We ran HSE06 on rhombohedral CrP2S6 (No. 146) and found that its calculated band gap is 0.00 eV.
When Sr3Al2ZrO8 (P-3m1) is calculated with r²SCAN, the electron density of states mass is 0.59 m_e, the effective density of conduction states at 300 K is 1.1e+19 per cm³, the distance to the next conduction band is 0.27 eV, the hole mass is 6.0 m_e, the hole density of states mass is 8.0 m_e and the effective density of valence states at 300 K is 5.7e+20 per cm³.
We ran r²SCAN on rhombohedral Ga3Rh4Cr (No. 166) and found that its net magnetic moment is 0.00 μB/atom.
When monoclinic In2ScYTe4 (No. 10) is calculated with r2SCAN+rVV10, the mean Bader basin volume (Y) is 16.4 Å³, the mean Bader basin volume (Sc) is 12.4 Å³, the mean Bader basin volume (In) is 28.7 Å³ and the mean Bader basin volume (Te) is 41.7 Å³.